Computed values

crystal  symmetry  system  method  remark  result
RuCuAl4  P21/m  -  WC  -  N(E) within ~0.4 eV of E_F 0.408 states/eV per atom
Gd2MnAlO6  R-3  -  PET-OMat-S (machine-learned potential)  without LO-TO splitting  ω_max(Γ) 698 cm^-1
GeSi2O6  C222  +2.4% biaxial strain in the (001) plane  DFT-PBEsol  -  strain energy 5.927 meV/atom; avg. in-plane stress (+ = tension) 2.764 GPa
Mn3Fe2Ni  Pmm2  -  DFT-PBE  doubtful  N(E) within ~0.2 eV of E_F 1.061 states/eV per atom; spin polarization near the Fermi level 24.97 %; largest local spin magnetic moment μ_spin 1.807 μ_B
aluminum tantalate  P-4m2  -  GW (G0W0 from PBE)  -  calculated E_g^dir 4.693 eV
Ag2B  P42/mnm  -  PET-MAD-S 1.6 (machine-learned potential)  -  B_0 74 GPa
ordered Ga0.5Al0.5N  P3m1  P3m1 order with 33% unlike pairs  DFT-PBEsol  -  lattice parameter a 3.147 Å; c 15.28 Å; mass density 4.743 g cm⁻³; average nearest-neighbor distance ⟨d_NN⟩ 1.910 Å
WCrO6  P4/mmm  -3% biaxial strain in the (001) plane  PBEsol+U  -  total magnetic moment per atom 0.02 μB per atom
ordered Hf0.5Ti0.5O2  I-4m2  +1.5% biaxial strain in the (001) plane  DFT-PBE  -  calculated E_g^dir 2.402 eV
ordered In0.5Ga0.5Sb0.75P0.25  R3m  +1.5% uniaxial strain along [11-20]  DFT-PBE  -  uniaxial stress (tension positive) 0.644 GPa
ordered Ga0.5Al0.5Sb0.5As0.5  R3m  -  DFT (LDA)  doubtful  m_e* 0.10 m0
InScSeTe2  -  nanosheet  DFT-PBE  -  average nearest-neighbor distance ⟨d_NN⟩ 2.735 Å; separation of the outermost nuclei along the surface normal 6.842 Å; lattice parameter a 4.129 Å; unit-cell edge length b 7.584 Å; average distance from the Sc site to its 6 nearest neighbors 2.858 Å
MnSbS3  R-3  -1.6% biaxial strain in the (0001) plane  DFT-HSE06  -  calculated band-gap energy 0.49 eV
PdAu  R-3m  -1.5% biaxial strain in the (10-10) plane  DFT-PBE  -  volume 16.5 Å³/atom
MnFe2NiB2  Fmm2  +5.4% shear strain between [100] and [010]  DFT-r2SCAN  -  calculated band-gap energy 0.00 eV
MoSiC2  R3m  -  revTPSS  -  N(E) within ~0.2 eV of E_F 0.383 states/eV per atom; ⟨v_F⟩ 3.078 10⁵ m/s